We ran optB86b-vdW on orthorhombic Ti-Cu-Al compound TiCu<sub>4</sub>Al [Cmmm] (remark: doubtful: it includes the strain energy of another functional's geometry) and found that its formation enthalpy is -0.20 eV atom⁻¹.
We ran hybrid DFT (HSE06) on Ce2N2S [P-3m1] (on the lattice of Ce2N2Se) and found that its calculated smallest direct gap is 2.036 eV.
When rhombohedral Y-Pd-Cu compound YPdCu<sub>4</sub> [R3m] is calculated with DFT (PBEsol), the wavenumber of the lowest-lying optical phonon at the Brillouin zone centre (negative if imaginary) is 87.62 cm-1.
We ran DFT (PBEsol) on cubic magnesium palladium telluride MgPdTe [F-43m] (remark: without LO-TO splitting) and found that its highest-frequency Γ mode without LO–TO splitting is 204 cm-1.
When tetragonal beryllium magnesium zinc sulfide BeMgZn<sub>2</sub>S<sub>4</sub> [P-42m] is calculated with AM05, the calculated smallest direct gap is 2.907 eV.
When orthorhombic Ta-Cr-Mn compound TaCrMn [Imma] is calculated with WC, the density of states N(E) averaged over approximately E<sub>F</sub> ± 0.2 eV is 1.217 states/eV per atom, the spin polarization around the Fermi energy is 20.04 % and the maximum atom-resolved spin moment is 1.041 μ_B.
When L12 TiIr3 [Pm-3m] is calculated with DFT (PBEsol), the wavenumber of the lowest-lying optical phonon at the Brillouin zone centre (negative if imaginary) is 133.3 cm-1.
We ran PET-MAD-S 1.6 (machine-learned potential) on rhombohedral NaBrCl<sub>2</sub> [R-3m] (remark: doubtful: it relaxed to a cell whose proportions differ from the given one's by over 8%) and found that its C11 is -0.91 GPa, its C12 is 30.66 GPa, its C13 is 17.11 GPa, its C33 is 31.73 GPa and its C44 is 3.51 GPa.
When L12 Ni3Sn [Pm-3m] is calculated with hybrid DFT (HSE06) (remark: without LO-TO splitting), the highest-frequency Γ mode without LO–TO splitting is 257 cm-1.
When tetragonal Pt<sub>5</sub>SiAs [P4/mmm] (constrained to the Ni<sub>5</sub>SiAs lattice) is calculated with DFT (r2SCAN) (remark: without LO-TO splitting), the highest-frequency Γ mode without LO–TO splitting is 451 cm-1.
We ran DFT (PBEsol) on tetragonal Ca-Au-Zn-In compound CaAu<sub>4</sub>ZnIn [I-4m2] (remark: without LO-TO splitting) and found that its highest-frequency Γ mode without LO–TO splitting is 215 cm-1.
We ran DFT (r2SCAN) on triclinic CdHg<sub>3</sub>H<sub>4</sub>Br<sub>4</sub> [P1] and found that its max. Γ phonon freq. (computed cell) is 4413 cm-1.